Computed values

[PBEsol+DMFT] monoclinic LaNb2O6 (space group C2/m, monoclinic): largest local d moment surviving at long times in the paramagnet = 0.056 μB, largest instantaneous d-shell magnetic moment = 1.409 μB, mass enhancement m*/m = 1.108
[PBEsol+DMFT] rhombohedral Hf2ZrCr2N5 (space group R-3m, rhombohedral), neutral hafnium on the chromium site (Hf_Cr), cell size N_atoms = 40: largest local d moment surviving at long times in the paramagnet = 2.669 μB, largest instantaneous d-shell magnetic moment = 2.957 μB
[PBEsol+DMFT] orthorhombic SrIrNi (space group Imma, orthorhombic), silver replacing iridium (Ag_Ir), 1-in-12 replacement: largest local d moment surviving at long times in the paramagnet = 0.187 μB, largest instantaneous d-shell magnetic moment = 0.990 μB
[PBEsol+DMFT] MnIn2SnO6 (space group R-3), neutral F interstitial, 30-atom cell (remark: not the ground state): largest local d moment surviving at long times in the paramagnet = 4.876 μB, largest instantaneous d-shell magnetic moment = 4.888 μB
[PBEsol+DMFT] hexagonal TiCrIr6 (space group P-6m2, hexagonal), neutral chromium on the iridium site (Cr_Ir) (site 1 of 2), cell size N_atoms = 24: largest local d moment surviving at long times in the paramagnet = 2.044 μB, largest instantaneous d-shell magnetic moment = 2.707 μB
[PBEsol+DMFT] trigonal Cr4VTe8 (space group P-3m1, trigonal), arsenic replacing tellurium (As_Te) (4-fold site), 1-in-16 replacement: largest local d moment surviving at long times in the paramagnet = 3.255 μB, largest instantaneous d-shell magnetic moment = 3.498 μB
[PBEsol+DMFT] trigonal PbMn2Cl6 (space group P-31m, trigonal), (11-20) surface, 6.4 Å slab: largest local d moment surviving at long times in the paramagnet = 4.862 μB, largest instantaneous d-shell magnetic moment = 4.875 μB
[PBEsol+DMFT] L12 CrPt3 (space group Pm-3m, cubic), antimony replacing chromium (Sb_Cr), 1-in-8 replacement: largest local d moment surviving at long times in the paramagnet = 3.698 μB, largest instantaneous d-shell magnetic moment = 3.902 μB
[PBEsol+DMFT] orthorhombic CuTa2O6 (space group Imm2, orthorhombic), cobalt replacing copper (Co_Cu), 1-in-4 replacement: largest local d moment surviving at long times in the paramagnet = 2.869 μB, largest instantaneous d-shell magnetic moment = 2.896 μB
[PBEsol+DMFT] tetragonal MnFe2CoPt2 (space group P4mm, tetragonal), (110) surface, 3.7 Å slab: largest local d moment surviving at long times in the paramagnet = 3.841 μB, largest instantaneous d-shell magnetic moment = 3.946 μB
[PBEsol+DMFT] monoclinic MnVSe3 (space group Pm, monoclinic), neutral vacancy on the manganese sublattice (v_Mn), cell size N_atoms = 30: largest local d moment surviving at long times in the paramagnet = 3.797 μB, largest instantaneous d-shell magnetic moment = 3.932 μB
[PBEsol+DMFT] tetragonal Hf2Zr3NbN6 (space group P4mm, tetragonal): largest local d moment surviving at long times in the paramagnet = 0.120 μB, largest instantaneous d-shell magnetic moment = 1.613 μB
[PBEsol+DMFT] Pt2Fe3Si2 (space group C2/m): largest local d moment surviving at long times in the paramagnet = 1.773 μB, largest instantaneous d-shell magnetic moment = 2.325 μB, mass enhancement m*/m = 3.668
[PBEsol+DMFT] InPd4Bi3 (space group Imm2): largest local d moment surviving at long times in the paramagnet = 0.024 μB, largest instantaneous d-shell magnetic moment = 0.688 μB, mass enhancement m*/m = 1.013
[PBEsol+DMFT] tetragonal ScFeC2 (space group P4/nmm, tetragonal), (100) surface, 6.6 Å slab: largest local d moment surviving at long times in the paramagnet = 2.346 μB, largest instantaneous d-shell magnetic moment = 2.609 μB
[PBEsol+DMFT] tetragonal Sc4TiAl3 (space group P4/mmm, tetragonal), hafnium replacing scandium (Hf_Sc), 1-in-16 replacement: largest local d moment surviving at long times in the paramagnet = 1.937 μB, largest instantaneous d-shell magnetic moment = 2.325 μB